DFT results

According to ωB97X-D3(BJ), gaseous SnHBr3⁺ (doublet, cation of: tribromohydridotin) has a widest Br–Sn–H angle of 124 °.